orthorhombic Sc5Sb in Cmmm was studied in r²SCAN, where its real part of the dielectric constant at a wavelength of 633 nm equals -0.57 and its ε_2 at 633 nm equals 12.